Crystal, System, Functional, Mean bond length from Hf to the ligand's O [Å], Mean bond length from Hf to the ligand's OH [Å], Mean bond length from Hf to hydroxide [Å], Number of hydrogen bonds donated to the outer waters, Number of hydrogen bonds accepted from the outer waters
[Hf(HO2)2(O2)(OH)2]2- (solvent: water), "pentagonal bipyramidal, singlet, ligand bound by 4 O and 1 OH, protonated at O and coordinated O; ligand, in any protonation state: peroxide", B3LYP-D4/C-PCM with 12 explicit outer waters, 2.123, 2.331, 2.097, 2, 11